Relaxed structures from a DFT study of these cases:
- an S vacancy with added NH near the interface of amorphous HfO2 on monolayer WS2
- an S vacancy near the interface of amorphous HfO2 on monolayer WS2

They can include metastable forms and reference structures, such as a clean host or a free molecule. Learned potentials proposed many of the starting structures, and made any amorphous part.

A periodic cell (H9Hf46NO96S31W16, charge +2), relaxed in r2SCAN+rVV10:
199
Lattice="12.6808 0 0 0 10.9819 0 0 0 19.6542" pbc="T T T"
S 4.21 1.485 1.264
S 2.632 9.718 1.448
S 1.026 1.483 1.476
S 7.393 1.493 1.484
S 10.552 1.507 1.535
S 2.614 4.223 1.472
S 5.81 4.223 1.464
S 8.984 4.231 1.509
S 12.121 4.232 1.484
S 1.038 6.969 1.466
S 4.21 6.962 1.468
S 7.394 6.976 1.481
S 10.552 6.973 1.477
S 5.795 9.732 1.489
S 12.138 9.738 1.458
S 8.961 9.76 1.502
W 2.699 0.608 2.974
W 5.718 0.618 2.996
W 4.213 3.229 2.979
W 1.034 3.321 3.037
W 7.383 3.322 3.044
W 2.629 6.05 3.025
W 5.8 6.051 3.025
W 12.142 6.065 3.042
W 1.051 8.807 3.011
W 4.21 8.795 3.022
W 7.361 8.808 3.034
W 10.563 8.812 3.024
W 8.955 0.592 3.067
W 12.144 0.564 3.051
W 10.559 3.335 3.087
W 8.966 6.068 3.052
N 4.201 1.488 3.945
S 1.083 1.476 4.559
S 7.319 1.494 4.601
S 10.553 1.485 4.64
S 2.66 4.197 4.568
S 5.765 4.201 4.569
S 8.955 4.249 4.632
S 12.158 4.255 4.626
S 1.063 6.98 4.585
S 4.217 6.964 4.584
S 7.366 6.981 4.597
S 10.553 6.988 4.598
S 8.957 9.704 4.568
S 12.156 9.699 4.574
S 2.647 9.753 4.559
S 5.764 9.758 4.582
H 2.366 1.963 6.269
H 9.006 10.086 6.731
H 11.248 7.429 7.059
O 2.595 2.088 7.2
H 9.094 3.401 7.19
O 11.979 10.66 7.264
O 12.164 2.532 7.357
O 12.161 7.504 7.366
O 9.235 10.756 7.383
H 6.37 5.394 7.453
Hf 10.78 1.181 7.583
O 1.64 4.723 7.642
O 6.791 6.266 7.558
O 3.694 6.593 7.639
O 5.388 3.846 7.803
O 9.03 2.78 7.936
O 4.364 9.782 7.874
O 1.981 9.779 7.99
O 5.219 1.068 8.296
Hf 3.663 4.708 8.295
Hf 3.188 0.474 8.417
O 11.091 4.952 8.361
Hf 0.026 9.279 8.421
Hf 1.032 2.897 8.506
O 7.637 8.948 8.496
Hf 0.154 5.839 8.577
Hf 6.662 2.57 8.692
Hf 3.318 8.19 8.663
Hf 6.055 10.173 8.894
O 1.35 7.516 9.055
O 7.563 0.651 9.271
O 1.168 1.085 9.3
Hf 7.279 7.005 9.278
O 9.192 6.402 9.443
O 10.78 8.821 9.424
Hf 9.173 10.028 9.439
O 10.555 0.692 9.471
O 3.019 3.124 9.555
O 7.548 4.373 9.574
Hf 9.68 4.372 9.646
O 5.366 8.047 9.588
O 0.641 4.267 9.942
O 3.78 5.485 10.174
O 3.258 0.127 10.364
O 0.504 9.693 10.368
O 12.262 6.53 10.468
O 6.016 2.515 10.551
O 11.211 3.162 10.606
O 3.123 8.235 10.781
O 5.864 10.538 10.822
O 8.515 8.51 10.871
O 8.636 2.633 11.035
Hf 10.283 7.325 10.973
O 6.576 6.192 11.109
Hf 1.233 0.481 11.228
Hf 0.943 7.929 11.2
Hf 4.691 6.924 11.323
O 8.954 10.904 11.342
Hf 10.386 1.545 11.361
O 10.323 5.311 11.409
Hf 7.18 1.043 11.463
Hf 3.033 3.936 11.477
Hf 6.927 4.139 11.587
Hf 12.262 4.662 11.708
Hf 4.128 10.141 11.925
O 1.606 5.362 11.992
O 1.872 2.263 12.1
O 12.123 0.726 12.233
O 11.709 8.248 12.156
O 4.965 4.231 12.301
O 5.326 8.552 12.505
O 2.139 10.193 12.502
Hf 8.338 9.264 12.793
O 9.36 7.363 13.015
O 4.611 0.605 13.09
O 6.937 2.413 13.07
O 8.282 4.653 13.065
O 1.577 7.84 13.054
O 3.837 6.521 13.162
O 7.211 10.846 13.209
O 9.888 1.668 13.336
O 12.379 3.524 13.398
O 12.258 6.095 13.63
O 10.03 9.798 13.565
O 2.887 3.97 13.698
Hf 1.893 6.033 14.009
Hf 11.143 7.905 14.093
Hf 11.258 0.327 14.181
Hf 1.419 2.555 14.17
O 6.112 5.916 14.217
Hf 8.624 2.997 14.318
Hf 8.144 6.258 14.424
Hf 5.117 7.707 14.361
O 7.274 8.287 14.421
Hf 1.692 9.41 14.409
Hf 5.989 0.866 14.486
Hf 4.739 4.424 14.478
O 12.335 9.55 14.593
O 1.801 0.509 14.687
O 3.661 9.085 14.838
O 4.888 2.475 15.181
Hf 11.654 4.746 15.189
O 10.08 6.134 15.158
O 1.034 4.53 15.334
O 12.535 1.73 15.389
O 1.492 7.494 15.396
O 10.273 3.242 15.502
O 3.534 5.781 15.497
O 7.618 1.76 15.566
O 7.899 4.503 15.552
O 5.807 10.275 15.704
O 10.271 0.514 15.859
O 10.005 8.685 15.919
O 2.364 2.565 16.136
O 12.081 6.555 16.373
O 5.336 7.767 16.385
O 7.944 6.911 16.516
O 5.381 4.479 16.648
Hf 7.182 8.874 16.601
Hf 1.374 0.692 16.742
O 1.74 9.641 16.657
Hf 3.993 9.483 16.861
Hf 11.316 2.072 17.073
Hf 4.327 2.427 17.141
Hf 10.268 7.076 17.13
O 11.923 4.081 17.186
O 8.176 10.493 17.227
O 3.434 0.499 17.333
Hf 1.325 3.963 17.309
Hf 0.927 7.703 17.26
Hf 7.282 5.053 17.363
Hf 10.357 10.148 17.395
O 12.166 0.099 17.458
Hf 7.842 1.534 17.531
Hf 3.899 5.963 17.471
O 3.165 7.892 17.832
O 1.717 5.9 17.88
O 5.898 1.526 17.956
O 0.642 2.2 18.044
O 11.717 8.415 17.971
O 3.345 3.973 18.094
O 9.837 1.266 18.242
O 7.891 3.417 18.197
O 5.757 9.397 18.168
O 9.271 5.627 18.264
O 9.088 8.474 18.314
H 5.955 10.282 18.514
H 9.655 4.809 18.598
O 5.752 6.121 18.558
H 5.91 7.014 18.895
H 8.988 8.237 19.24

A periodic cell (H9Hf46NO96S31W16, charge +1, net moment 1 μB), relaxed in r2SCAN+rVV10:
199
Lattice="12.6808 0 0 0 10.9819 0 0 0 19.6542" pbc="T T T"
S 2.402 1.501 1.383
S 8.694 1.505 1.524
S 11.909 1.495 1.521
S 0.818 4.229 1.52
S 10.304 4.229 1.514
S 7.118 4.255 1.548
S 2.4 6.978 1.536
S 8.69 6.989 1.524
S 11.9 6.971 1.489
S 0.827 9.749 1.493
S 10.31 9.75 1.504
S 3.985 9.752 1.549
S 5.539 1.51 1.562
S 3.97 4.251 1.58
S 5.529 7.016 1.599
S 7.116 9.752 1.566
W 11.919 8.819 3.034
W 0.879 0.62 3.056
W 3.892 0.631 3.089
W 7.127 0.596 3.119
W 10.305 0.592 3.062
W 2.381 3.242 3.083
W 5.554 3.335 3.13
W 8.717 3.337 3.085
W 11.897 3.328 3.078
W 0.802 6.062 3.075
W 3.959 6.076 3.14
W 7.13 6.082 3.121
W 10.299 6.073 3.057
W 2.386 8.817 3.082
W 5.544 8.839 3.141
W 8.717 8.823 3.082
N 2.376 1.498 4.101
S 11.91 1.487 4.624
S 0.804 4.214 4.639
S 10.313 4.254 4.64
S 11.88 6.988 4.592
S 10.341 9.72 4.585
S 0.818 9.755 4.607
S 5.511 1.501 4.678
S 8.733 1.513 4.653
S 3.943 4.212 4.688
S 7.153 4.251 4.678
S 2.357 6.992 4.669
S 5.552 6.997 4.701
S 8.739 6.998 4.651
S 7.154 9.745 4.686
S 3.924 9.775 4.667
H 2.728 1.762 6.123
H 9.686 10.063 6.707
O 3.007 1.913 7.046
H 11.909 7.41 7.021
H 9.694 3.396 7.165
O 12.545 10.634 7.271
O 0.026 2.565 7.413
H 6.984 5.406 7.4
O 0.114 7.488 7.396
O 9.789 10.76 7.364
O 7.376 6.285 7.542
Hf 11.365 1.172 7.556
O 2.244 4.703 7.616
O 4.289 6.616 7.576
O 5.986 3.844 7.749
O 9.618 2.794 7.926
O 4.957 9.772 7.866
O 2.576 9.75 7.982
Hf 4.266 4.732 8.213
O 5.798 1.071 8.262
Hf 3.769 0.461 8.363
O 11.703 4.96 8.381
Hf 0.628 9.269 8.418
Hf 1.64 2.868 8.461
O 8.219 8.949 8.494
Hf 0.774 5.82 8.576
Hf 7.245 2.576 8.661
Hf 3.925 8.173 8.663
Hf 6.646 10.187 8.866
O 1.968 7.485 9.072
O 8.146 0.665 9.248
O 1.749 1.07 9.291
Hf 7.857 7.013 9.264
O 11.13 0.698 9.448
O 3.642 3.095 9.448
O 9.772 6.395 9.432
O 11.363 8.82 9.415
Hf 9.76 10.028 9.422
O 8.125 4.371 9.554
Hf 10.265 4.37 9.63
O 5.942 8.025 9.585
O 1.302 4.231 9.961
O 4.329 5.503 10.099
O 3.841 0.102 10.324
O 1.101 9.666 10.366
O 6.596 2.518 10.523
O 0.167 6.512 10.452
O 11.803 3.167 10.591
O 3.72 8.215 10.801
O 6.46 10.536 10.796
O 9.105 8.512 10.86
O 9.223 2.636 11.017
Hf 10.867 7.323 10.957
O 7.171 6.196 11.095
Hf 1.823 0.463 11.211
Hf 1.541 7.895 11.198
Hf 10.974 1.546 11.339
Hf 5.269 6.867 11.335
O 9.535 10.908 11.32
Hf 7.762 1.051 11.441
Hf 3.552 3.945 11.385
O 10.907 5.308 11.4
Hf 7.495 4.144 11.557
Hf 0.164 4.661 11.687
Hf 4.715 10.109 11.877
O 2.189 5.419 11.963
O 2.454 2.264 12.057
O 12.296 8.232 12.14
O 0.027 0.722 12.21
O 5.505 4.313 12.212
O 5.929 8.534 12.472
O 2.74 10.195 12.494
Hf 8.921 9.269 12.778
O 7.492 2.43 13.04
O 8.852 4.656 13.037
O 9.942 7.364 12.999
O 5.202 0.563 13.065
O 2.154 7.85 13.058
O 4.417 6.545 13.193
O 7.807 10.863 13.195
O 10.47 1.669 13.312
O 0.29 3.528 13.371
O 10.618 9.798 13.539
O 3.455 3.981 13.637
O 0.162 6.096 13.624
Hf 2.466 6.037 14.004
Hf 2.004 2.56 14.145
Hf 11.724 7.909 14.081
Hf 11.842 0.331 14.166
O 6.687 5.927 14.194
Hf 9.197 2.998 14.291
Hf 5.302 4.443 14.44
Hf 8.724 6.259 14.404
Hf 5.723 7.742 14.351
O 7.865 8.293 14.412
Hf 2.28 9.416 14.401
Hf 6.559 0.856 14.469
O 0.239 9.553 14.574
O 2.383 0.515 14.666
O 4.244 9.083 14.838
O 5.455 2.482 15.128
O 10.661 6.139 15.141
Hf 12.229 4.748 15.179
O 1.609 4.526 15.315
O 0.434 1.736 15.36
O 2.074 7.497 15.394
O 8.194 1.761 15.537
O 10.85 3.244 15.472
O 8.48 4.504 15.52
O 4.083 5.734 15.499
O 6.39 10.26 15.688
O 10.85 0.515 15.837
O 10.583 8.689 15.901
O 2.943 2.572 16.106
O 12.657 6.559 16.367
O 5.917 7.76 16.379
O 8.524 6.902 16.492
O 5.965 4.471 16.61
Hf 7.766 8.864 16.622
Hf 1.96 0.699 16.723
O 2.325 9.645 16.651
Hf 4.577 9.482 16.864
Hf 11.896 2.069 17.056
Hf 4.913 2.446 17.102
Hf 10.841 7.087 17.118
O 12.499 4.081 17.166
O 8.754 10.5 17.192
O 4.024 0.509 17.302
Hf 1.903 3.964 17.294
Hf 7.875 5.042 17.343
Hf 1.503 7.706 17.255
O 0.07 0.097 17.42
Hf 10.935 10.157 17.391
Hf 8.431 1.535 17.506
Hf 4.478 5.956 17.459
O 3.744 7.884 17.818
O 6.486 1.558 17.916
O 2.287 5.902 17.862
O 1.219 2.197 18.015
O 12.278 8.428 17.954
O 3.917 3.971 18.069
O 10.431 1.247 18.222
O 8.527 3.414 18.152
O 6.329 9.391 18.174
O 9.843 5.646 18.252
O 9.623 8.484 18.285
O 6.339 6.052 18.537
H 6.528 10.251 18.575
H 10.22 4.853 18.653
H 6.489 6.866 19.035
H 9.493 8.25 19.21

A periodic cell (H9Hf46NO96S31W16, charge +2), relaxed in r2SCAN+rVV10:
199
Lattice="12.6808 0 0 0 10.9819 0 0 0 19.6542" pbc="T T T"
S 2.408 1.481 1.353
S 8.7 1.495 1.52
S 11.908 1.481 1.507
S 0.819 4.214 1.51
S 7.125 4.246 1.54
S 10.303 4.22 1.505
S 2.406 6.953 1.534
S 8.695 6.977 1.522
S 11.9 6.955 1.486
S 0.831 9.722 1.486
S 3.99 9.726 1.548
S 10.314 9.735 1.503
S 5.548 1.495 1.557
S 3.981 4.234 1.574
S 5.539 6.995 1.597
S 7.121 9.735 1.565
W 0.878 0.6 3.036
W 11.925 8.801 3.03
W 3.898 0.612 3.079
W 7.133 0.585 3.112
W 10.31 0.581 3.053
W 2.385 3.224 3.068
W 5.564 3.321 3.122
W 8.72 3.327 3.078
W 11.896 3.314 3.064
W 0.8 6.042 3.068
W 3.971 6.055 3.136
W 7.137 6.067 3.118
W 10.301 6.06 3.052
W 2.389 8.79 3.078
W 5.546 8.817 3.138
W 8.721 8.812 3.08
N 2.378 1.478 4.043
S 8.741 1.503 4.642
S 11.918 1.475 4.604
S 0.805 4.192 4.62
S 10.317 4.241 4.631
S 8.745 6.986 4.649
S 11.884 6.972 4.585
S 0.82 9.738 4.594
S 10.347 9.711 4.58
S 5.519 1.487 4.665
S 3.949 4.191 4.672
S 7.161 4.237 4.673
S 2.361 6.964 4.661
S 5.56 6.976 4.697
S 7.158 9.733 4.678
S 3.928 9.753 4.654
H 2.698 1.756 6.15
H 9.721 10.057 6.725
O 3.02 1.934 7.049
H 11.832 7.411 7.127
H 9.72 3.402 7.177
O 12.532 10.627 7.246
O 0.041 2.555 7.377
H 6.983 5.41 7.412
O 0.076 7.492 7.392
O 9.787 10.778 7.359
O 7.384 6.289 7.528
Hf 11.37 1.174 7.584
O 2.241 4.712 7.609
O 4.284 6.62 7.571
O 5.98 3.85 7.744
O 9.634 2.786 7.925
O 4.953 9.783 7.858
O 2.569 9.765 7.968
Hf 4.263 4.736 8.227
O 5.796 1.078 8.26
Hf 3.765 0.473 8.373
O 11.696 4.96 8.369
Hf 0.621 9.274 8.415
Hf 1.633 2.879 8.466
O 8.22 8.954 8.49
Hf 0.766 5.826 8.577
Hf 7.242 2.579 8.667
Hf 3.918 8.184 8.653
Hf 6.642 10.189 8.868
O 1.956 7.502 9.052
O 8.145 0.669 9.248
O 1.737 1.077 9.287
Hf 7.858 7.016 9.26
O 3.631 3.096 9.448
O 9.772 6.401 9.43
O 11.357 8.822 9.409
Hf 9.755 10.031 9.43
O 11.148 0.688 9.465
O 8.127 4.372 9.548
Hf 10.265 4.374 9.633
O 5.941 8.035 9.574
O 1.282 4.244 9.947
O 4.336 5.498 10.108
O 3.834 0.112 10.328
O 1.093 9.676 10.36
O 6.592 2.523 10.525
O 0.169 6.521 10.453
O 11.801 3.167 10.591
O 3.714 8.222 10.786
O 6.452 10.543 10.796
O 9.102 8.516 10.86
O 9.22 2.641 11.021
Hf 10.865 7.327 10.96
O 7.164 6.198 11.087
Hf 1.814 0.471 11.211
Hf 1.536 7.909 11.194
Hf 5.267 6.887 11.326
O 9.533 10.914 11.324
Hf 7.759 1.054 11.445
Hf 10.971 1.552 11.353
Hf 3.569 3.94 11.402
O 10.907 5.312 11.398
Hf 7.498 4.148 11.56
Hf 0.165 4.664 11.69
Hf 4.711 10.124 11.884
O 2.192 5.402 11.963
O 2.451 2.268 12.059
O 12.294 8.241 12.142
O 0.025 0.726 12.222
O 5.513 4.296 12.228
O 5.919 8.542 12.473
O 2.732 10.197 12.491
Hf 8.922 9.273 12.781
O 7.495 2.431 13.045
O 8.852 4.66 13.041
O 9.941 7.368 13.001
O 5.197 0.58 13.066
O 2.153 7.85 13.052
O 4.417 6.543 13.181
O 7.8 10.863 13.195
O 10.469 1.671 13.322
O 0.285 3.528 13.374
O 10.616 9.802 13.548
O 3.459 3.978 13.644
O 0.16 6.096 13.615
Hf 2.47 6.038 13.999
Hf 2.002 2.561 14.148
Hf 11.726 7.91 14.082
Hf 11.841 0.331 14.175
O 6.686 5.928 14.199
Hf 9.197 3.003 14.296
Hf 5.716 7.738 14.348
Hf 5.307 4.439 14.442
Hf 8.722 6.263 14.405
O 7.86 8.298 14.411
Hf 2.28 9.418 14.399
Hf 6.56 0.863 14.469
O 0.239 9.552 14.583
O 2.382 0.518 14.67
O 4.247 9.094 14.835
O 5.459 2.485 15.142
O 10.658 6.142 15.143
Hf 12.229 4.753 15.174
O 1.609 4.531 15.314
O 0.435 1.739 15.37
O 2.087 7.499 15.39
O 8.192 1.766 15.543
O 10.85 3.249 15.479
O 8.478 4.508 15.528
O 4.09 5.742 15.495
O 6.392 10.276 15.701
O 10.848 0.522 15.849
O 10.573 8.698 15.911
O 2.944 2.575 16.113
O 12.656 6.581 16.345
O 5.918 7.768 16.378
O 8.522 6.909 16.497
O 5.963 4.475 16.627
Hf 7.77 8.875 16.612
Hf 1.959 0.702 16.727
O 2.327 9.649 16.651
Hf 4.577 9.487 16.861
Hf 11.896 2.079 17.061
Hf 4.913 2.448 17.112
Hf 10.839 7.09 17.116
O 12.498 4.095 17.169
Hf 1.503 7.713 17.246
O 8.753 10.508 17.216
O 4.023 0.513 17.315
Hf 1.902 3.97 17.292
Hf 7.869 5.051 17.346
O 0.069 0.103 17.435
Hf 10.934 10.162 17.396
Hf 8.431 1.545 17.509
Hf 4.477 5.962 17.455
O 3.749 7.89 17.827
O 6.487 1.565 17.939
O 2.284 5.909 17.864
O 1.217 2.207 18.024
O 12.28 8.425 17.965
O 3.915 3.978 18.081
O 10.43 1.264 18.237
O 8.517 3.426 18.171
O 6.333 9.389 18.182
O 9.848 5.651 18.263
O 9.627 8.483 18.294
O 6.339 6.091 18.547
H 10.226 4.833 18.606
H 6.539 10.259 18.556
H 6.492 6.972 18.915
H 9.491 8.227 19.212

A periodic cell (H9Hf46NO96S31W16, charge +1, net moment 1 μB), relaxed in r2SCAN+rVV10:
199
Lattice="12.6808 0 0 0 10.9819 0 0 0 19.6542" pbc="T T T"
S 2.371 1.455 1.357
S 8.668 1.463 1.518
S 11.876 1.454 1.515
S 0.787 4.189 1.513
S 7.091 4.214 1.54
S 10.278 4.188 1.512
S 2.371 6.934 1.532
S 8.667 6.949 1.52
S 11.872 6.928 1.488
S 0.796 9.699 1.484
S 3.956 9.703 1.536
S 10.283 9.708 1.507
S 5.514 1.467 1.552
S 3.942 4.21 1.569
S 5.5 6.973 1.594
S 7.091 9.707 1.56
W 0.848 0.573 3.04
W 11.892 8.774 3.034
W 3.861 0.584 3.07
W 7.102 0.552 3.111
W 10.275 0.551 3.063
W 2.353 3.197 3.07
W 5.524 3.295 3.12
W 8.689 3.295 3.08
W 11.871 3.286 3.076
W 0.774 6.02 3.074
W 3.932 6.031 3.135
W 7.104 6.04 3.113
W 10.274 6.032 3.057
W 2.359 8.774 3.076
W 5.515 8.798 3.134
W 8.69 8.78 3.081
N 2.343 1.451 4.051
S 11.887 1.442 4.622
S 0.784 4.168 4.634
S 10.285 4.21 4.638
S 11.856 6.946 4.597
S 8.711 6.955 4.648
S 0.792 9.714 4.601
S 10.312 9.677 4.586
S 5.474 1.456 4.661
S 8.702 1.472 4.651
S 3.911 4.162 4.68
S 7.123 4.209 4.669
S 2.332 6.95 4.666
S 5.524 6.955 4.692
S 3.894 9.737 4.659
S 7.122 9.703 4.682
H 9.701 10.1 6.689
H 5.677 1.292 7.116
H 11.899 7.263 7.095
O 3.131 1.839 7.178
H 9.746 3.417 7.181
O 12.591 10.578 7.31
O 0.081 2.551 7.391
H 7.033 5.421 7.354
O 0.111 7.386 7.441
O 9.824 10.778 7.362
Hf 11.453 1.139 7.548
O 7.418 6.293 7.535
O 4.362 6.571 7.535
O 2.323 4.688 7.619
O 6.089 3.804 7.745
O 2.539 9.59 7.937
O 4.954 9.728 7.878
O 5.889 1.083 8.043
O 9.636 2.832 7.951
Hf 4.346 4.694 8.211
Hf 3.574 0.301 8.317
Hf 1.795 2.784 8.312
O 11.744 4.905 8.403
O 8.242 8.931 8.479
Hf 0.594 9.163 8.452
Hf 0.836 5.729 8.614
Hf 7.432 2.673 8.689
Hf 3.966 8.072 8.675
Hf 6.66 10.105 8.84
O 2.018 7.392 9.102
O 8.111 0.656 9.218
O 1.721 1.026 9.286
Hf 7.893 6.979 9.279
O 11.139 0.699 9.443
O 9.827 6.41 9.423
O 11.361 8.824 9.425
Hf 9.765 10.042 9.414
O 3.713 3.163 9.502
O 8.148 4.456 9.562
O 5.985 8.013 9.582
Hf 10.308 4.386 9.653
O 1.401 4.185 10.011
O 4.343 5.585 10.056
O 3.837 0.098 10.299
O 0.16 6.5 10.444
O 1.149 9.612 10.368
O 6.615 2.547 10.477
O 11.815 3.181 10.618
O 6.445 10.542 10.746
O 3.756 8.206 10.829
O 9.212 2.635 10.93
O 9.111 8.52 10.854
Hf 10.88 7.333 10.974
O 7.213 6.22 11.126
Hf 1.821 0.461 11.216
Hf 1.581 7.834 11.218
Hf 10.973 1.552 11.322
Hf 3.466 3.997 11.333
O 9.518 10.925 11.301
Hf 7.735 1.052 11.415
O 10.917 5.318 11.428
Hf 5.294 6.832 11.386
Hf 7.479 4.163 11.573
Hf 0.177 4.667 11.687
Hf 4.705 10.101 11.842
O 2.177 5.539 11.954
O 2.448 2.275 12.059
O 12.317 8.226 12.143
O 0.018 0.72 12.193
O 5.491 4.42 12.173
O 5.954 8.55 12.463
O 2.76 10.23 12.51
Hf 8.922 9.288 12.771
O 5.235 0.574 13.009
O 7.493 2.455 13.005
O 8.848 4.672 13.031
O 9.95 7.385 13.001
O 2.166 7.893 13.085
O 4.426 6.583 13.249
O 7.813 10.887 13.18
O 10.465 1.699 13.287
O 0.308 3.56 13.378
O 10.623 9.823 13.519
O 3.435 4.033 13.614
O 0.178 6.129 13.66
Hf 2.454 6.074 14.029
Hf 2.017 2.587 14.146
Hf 11.73 7.938 14.081
Hf 11.841 0.36 14.159
O 6.689 5.971 14.203
Hf 9.199 3.019 14.286
Hf 6.547 0.877 14.446
Hf 5.28 4.503 14.433
Hf 8.731 6.283 14.405
Hf 5.748 7.809 14.361
O 7.888 8.323 14.419
Hf 2.283 9.451 14.416
O 0.239 9.591 14.569
O 2.401 0.545 14.675
O 4.239 9.103 14.855
O 5.448 2.518 15.092
O 10.67 6.169 15.146
Hf 12.231 4.773 15.196
O 1.607 4.549 15.331
O 0.438 1.756 15.352
O 2.054 7.529 15.418
O 8.185 1.781 15.513
O 10.851 3.263 15.462
O 8.487 4.527 15.514
O 4.05 5.733 15.531
O 6.391 10.264 15.652
O 10.846 0.541 15.826
O 10.599 8.713 15.896
O 2.95 2.603 16.107
O 12.658 6.557 16.419
O 5.92 7.782 16.394
O 8.529 6.924 16.49
O 5.967 4.495 16.597
Hf 7.768 8.887 16.63
Hf 1.968 0.726 16.728
O 2.324 9.673 16.669
Hf 4.573 9.504 16.875
Hf 11.901 2.086 17.052
Hf 4.92 2.48 17.079
Hf 10.84 7.113 17.125
O 12.498 4.088 17.174
O 8.756 10.527 17.172
O 4.033 0.537 17.292
Hf 1.907 3.988 17.304
Hf 7.879 5.062 17.338
Hf 1.5 7.727 17.281
O 0.069 0.122 17.413
Hf 10.936 10.182 17.385
Hf 8.435 1.558 17.485
Hf 4.478 5.977 17.474
O 3.743 7.907 17.831
O 6.491 1.576 17.887
O 2.291 5.921 17.887
O 1.227 2.216 18.015
O 12.269 8.461 17.963
O 8.529 3.433 18.141
O 3.926 3.989 18.072
O 10.431 1.267 18.212
O 6.328 9.454 18.165
O 9.842 5.665 18.251
O 9.606 8.511 18.275
O 6.35 6.054 18.537
H 6.517 10.328 18.538
H 10.221 4.877 18.66
H 6.504 6.832 19.087
H 9.479 8.297 19.206
